formula; system; functional; remark; result
amorphous In-Ga-O with In:Ga = 2:1; "O atom (bonded to 2 In and 1 Ga; 2.37 Å from the defect) at an O vacancy (charge +2; the missing O was bonded to 4 In; nearest metals In at 1.8 Å, In at 2.3 Å, In at 2.5 Å, In at 2.8 Å and Ga at 3.5 Å)"; LAK on r²SCAN geometries; "such values missed their lab check; a learned potential made the glass; includes a lasting rearrangement of the glass"; NQCC C_Q for ¹⁷O -5.04 MHz
amorphous In-Ga-O with In:Ga = 1:5; "O atom (bonded to 1 In and 2 Ga; 2.80 Å from the defect) at interstitial H (charge -1; as H on metal; nearest metals Ga at 1.6 Å, In at 2.3 Å, Ga at 3.0 Å, In at 3.1 Å and Ga at 3.2 Å)"; HSE06 on r²SCAN geometries; "such values missed their lab check; a learned potential made the glass; usually not the lowest form at this charge"; NQCC C_Q for ¹⁷O 6.17 MHz
amorphous Ga-Zn-O with Ga:Zn = 5:1; "O atom (bonded to 2 Ga and 1 Zn; 3.90 Å from the defect) at interstitial H (charge -1; as a hydroxyl; nearest metals Zn at 2.5 Å, Ga at 2.5 Å, Ga at 2.5 Å, Ga at 2.6 Å and Ga at 2.8 Å)"; LAK on r²SCAN geometries; "such values missed their lab check; a learned potential made the glass; metals trap two of the electrons; includes a lasting rearrangement of the glass"; NQCC C_Q for ¹⁷O 5.04 MHz
amorphous multicomponent oxide with In, Ga and Zn cations in a mole ratio of 3:1:1; O atom (bonded to 2 In and 2 Zn at 1.99 to 2.18 Å), quenched structure 6, no defects; r²SCAN with semicore states; "such values missed their lab check; a learned potential made the glass"; NQCC C_Q for ¹⁷O -1.94 MHz
amorphous Ga-Zn-O with Ga:Zn = 1:1; O atom (bonded to 1 Ga and 2 Zn at 1.83 to 1.90 Å), quenched structure 3, no defects; LAK on r²SCAN geometries; "such values missed their lab check; a learned potential made the glass; the sign means little, as η is near 1"; NQCC C_Q for ¹⁷O -3.83 MHz
amorphous In-Ga oxide (In:Ga = 1:2); O atom (bonded to 2 In and 1 Ga at 1.76 to 2.15 Å), defect-free, quenched sample 4; r²SCAN with semicore states; "such values missed their lab check; a learned potential made the glass"; NQCC C_Q for ¹⁷O 4.86 MHz
a-Ga₂O₃; "O atom (bonded to 3 Ga; 2.63 Å from the defect) at interstitial H (charge -1; as H on metal; nearest metals Ga at 1.5 Å, Ga at 2.5 Å, Ga at 2.8 Å, Ga at 3.0 Å and Ga at 3.2 Å)"; HSE06 on r²SCAN geometries; "such values missed their lab check; a learned potential made the glass; usually not the lowest form at this charge; includes a lasting rearrangement of the glass"; NQCC C_Q for ¹⁷O 3.58 MHz
amorphous Ga-Zn-O with Ga:Zn = 1:2; O atom (bonded to 1 Ga and 3 Zn at 1.84 to 2.18 Å), quenched structure 3, no defects; LAK on r²SCAN geometries; "such values missed their lab check; a learned potential made the glass; the sign means little, as η is near 1"; NQCC C_Q for ¹⁷O 2.79 MHz
amorphous In2O3; "O atom (bonded to 4 In; to 3 In without the defect; 2.65 Å from the defect) at interstitial H (charge -1; as H on metal; nearest metals In at 1.8 Å, In at 2.0 Å, In at 2.9 Å, In at 3.1 Å and In at 3.1 Å)"; LAK on r²SCAN geometries; "such values missed their lab check; a learned potential made the glass; usually not the lowest form at this charge; includes a lasting rearrangement of the glass"; NQCC C_Q for ¹⁷O 1.90 MHz
amorphous Ga-Zn-O with Ga:Zn = 2:1; "O atom (bonded to 2 Ga and 1 Zn; 2.84 Å from the defect) at interstitial H (charge +1; as a hydroxyl; nearest metals Ga at 2.4 Å, Zn at 2.5 Å, Ga at 2.5 Å, Ga at 2.6 Å and Zn at 3.3 Å)"; LAK on r²SCAN geometries; "such values missed their lab check; a learned potential made the glass; the sign means little, as η is near 1"; NQCC C_Q for ¹⁷O -3.89 MHz
amorphous multicomponent oxide with In, Ga and Zn cations in a mole ratio of 2:3:1; O atom (bonded to 1 In, 1 Ga and 1 Zn at 1.83 to 2.10 Å), quenched structure 5, no defects; LAK on r²SCAN geometries; "such values missed their lab check; a learned potential made the glass"; NQCC C_Q for ¹⁷O 4.35 MHz
amorphous In-Zn-O with In:Zn = 2:1; O atom (bonded to 4 In at 2.19 to 2.34 Å), quenched structure 6, no defects; LAK on r²SCAN geometries; "such values missed their lab check; a learned potential made the glass"; NQCC C_Q for ¹⁷O 2.63 MHz
amorphous In-Ga-Zn oxide (In:Ga:Zn = 2:1:1); "O atom (bonded to 1 Ga and 3 Zn; 3.59 Å from the defect) at interstitial H (charge -1; as a hydroxyl; nearest metals Zn at 2.6 Å, Ga at 2.7 Å, In at 2.7 Å, In at 2.7 Å and Zn at 3.1 Å)"; HSE06 on r²SCAN geometries; "such values missed their lab check; a learned potential made the glass; it may ionize in a larger cell; metals trap two of the electrons, and in HSE06 such forms are almost never as stable as charge +1"; NQCC C_Q for ¹⁷O -2.36 MHz
amorphous multicomponent oxide with In, Ga and Zn cations in a mole ratio of 2:1:3; "O atom (bonded to 2 In, 1 Ga and 1 Zn; 3.42 Å from the defect) at an O vacancy (charge +2; the missing O was bonded to 3 In and 1 Zn; nearest metals Zn at 2.1 Å, In at 2.2 Å, In at 2.4 Å, In at 2.6 Å and In at 3.5 Å)"; LAK on r²SCAN geometries; "such values missed their lab check; a learned potential made the glass; includes a lasting rearrangement of the glass"; NQCC C_Q for ¹⁷O -2.25 MHz
amorphous multicomponent oxide with In, Ga and Zn cations in a mole ratio of 1:3:2; "O atom (bonded to 1 In and 2 Ga; 2.90 Å from the defect) at an O vacancy (charge 0; the missing O was bonded to 1 In and 2 Zn; nearest metals Zn at 1.8 Å, In at 1.8 Å, Zn at 1.8 Å, In at 3.4 Å and In at 3.4 Å)"; LAK on r²SCAN geometries; "such values missed their lab check; a learned potential made the glass"; NQCC C_Q for ¹⁷O 3.49 MHz
amorphous Ga-Zn oxide (Ga:Zn = 1:5); O atom (bonded to 4 Zn at 1.91 to 1.99 Å), defect-free, quenched sample 5; r²SCAN with semicore states; "such values missed their lab check; a learned potential made the glass"; NQCC C_Q for ¹⁷O -2.54 MHz
amorphous In-Ga-Zn oxide (In:Ga:Zn = 2:1:2); O atom (bonded to 2 Ga and 1 Zn at 1.80 to 2.00 Å), defect-free, quenched sample 6; LAK on r²SCAN geometries; "such values missed their lab check; a learned potential made the glass"; NQCC C_Q for ¹⁷O 6.46 MHz
amorphous In-Ga-O with In:Ga = 1:1; "O atom (bonded to 1 In and 2 Ga; 3.95 Å from the defect) at interstitial H (charge -1; as a hydroxyl; nearest metals In at 2.4 Å, Ga at 2.4 Å, Ga at 2.5 Å, Ga at 2.8 Å and Ga at 3.1 Å)"; r2SCAN; "such values missed their lab check; a learned potential made the glass; it may ionize in a larger cell; metals trap two of the electrons, and in HSE06 such forms are almost never as stable as charge +1"; "NQCC C_Q for ¹⁷O -4.35 MHz; quadrupolar asymmetry parameter ηQ 0.89"
amorphous multicomponent oxide with In, Ga and Zn cations in a mole ratio of 4:2:3; "O atom (neighbours Ga at 1.81 Å (which has 4 O), Zn at 1.91 Å (4 O), In at 2.24 Å (5 O); 3.52 Å from the defect) at an O vacancy holding one H (charge -1; as H on metal; the missing O was bonded to 2 In and 2 Zn; nearest metals In at 1.7 Å, In at 2.1 Å, Zn at 2.3 Å, Zn at 2.3 Å and In at 3.2 Å)"; r2SCAN; "such values missed their lab check; a learned potential made the glass; metals trap two of the electrons, and in HSE06 such forms are almost never as stable as charge +1"; "NQCC C_Q for ¹⁷O 5.19 MHz; quadrupolar asymmetry parameter ηQ 0.08"
amorphous multicomponent oxide with In, Ga and Zn cations in a mole ratio of 1:2:1; "O atom (bonded to 2 In and 2 Zn; 2.99 Å from the defect) at an O vacancy holding one H (charge +1; as H on metal; the missing O was bonded to 2 Ga and 1 Zn; nearest metals Ga at 1.7 Å, Zn at 2.2 Å, Ga at 2.9 Å, Ga at 3.0 Å and Zn at 3.3 Å)"; LAK on r²SCAN geometries; "such values missed their lab check; a learned potential made the glass; includes a lasting rearrangement of the glass; the sign means little, as η is near 1"; NQCC C_Q for ¹⁷O 1.61 MHz
amorphous In-Ga-Zn oxide (In:Ga:Zn = 3:2:1); O atom (bonded to 1 In and 2 Ga at 1.84 to 2.12 Å), defect-free, quenched sample 7; LAK on r²SCAN geometries; "such values missed their lab check; a learned potential made the glass"; NQCC C_Q for ¹⁷O 4.15 MHz
amorphous multicomponent oxide with In, Ga and Zn cations in a mole ratio of 3:1:2; "O atom (bonded to 2 In and 1 Ga; 2.92 Å from the defect) at an O vacancy with one H 3.3 Å away (charge -1; as H on metal; the missing O was bonded to 3 In and 1 Zn; the metals nearest to the vacant site are In at 1.7 Å, In at 2.1 Å, In at 2.5 Å, In at 2.7 Å and Zn at 3.7 Å)"; LAK on r²SCAN geometries; "such values missed their lab check; a learned potential made the glass; it may ionize in a larger cell; metals trap two of the electrons, and in HSE06 such forms are almost never as stable as charge +1"; NQCC C_Q for ¹⁷O 4.72 MHz
amorphous In-Zn-O with In:Zn = 1:3; O atom (bonded to 1 In and 3 Zn at 1.97 to 2.17 Å), quenched structure 7, no defects; r²SCAN with semicore states; "such values missed their lab check; a learned potential made the glass"; NQCC C_Q for ¹⁷O -3.77 MHz
amorphous multicomponent oxide with In, Ga and Zn cations in a mole ratio of 1:4:1; "O atom (bonded to 1 In and 2 Ga; 2.42 Å from the defect) at interstitial H (charge -1; as H on metal; nearest metals Ga at 1.7 Å, Ga at 1.8 Å, Ga at 2.7 Å, Ga at 2.9 Å and Zn at 3.2 Å)"; LAK on r²SCAN geometries; "such values missed their lab check; a learned potential made the glass; usually not the lowest form at this charge"; NQCC C_Q for ¹⁷O 3.56 MHz